DFT results

rock-salt indium monoarsenide (space group Fm-3m, No. 225) | PET-OMAD-S (machine-learned potential) | max. Γ phonon freq. (computed cell) 171.2 cm⁻¹
NiPd2Zn (space group Fm-3m, No. 225) | PET-OMat-S (machine-learned potential) | G_VRH 36.47 GPa | E_VRH 101.6 GPa | C11 164.4 GPa | C12 153.5 GPa | C44 96.88 GPa | VRH Poisson's ratio 0.392